Calculations on the (010) hafnium titanate surface [P2_1/m] (t_film = 7.3 Å) with PBE (remark: doubtful: the cells may differ in a second way, such as a distortion that only some of them made, so their differences needn't come from the stated change) yield a CBM depth below vacuum of 3.92 eV. Calculations on the (100) surface of Ge2Si [Pmn21] (6.0 Å film, hydrogen-capped) with PBE yield a CBM depth below vacuum of 3.23 eV. Calculations on the (100) t-zirconium dioxide surface (t_film = 3.6 Å) with PW91 yield a CBM depth below vacuum of 2.55 eV. Measurements on ZrO2 (phase not stated) find an electron affinity of 2.5 eV. Calculations on a 2D form of β-gallium(II) sulfide [P6_3/mmc] (thickness of 3 layers) with HSE06@PBE yield a CBM depth below vacuum of 3.71 eV.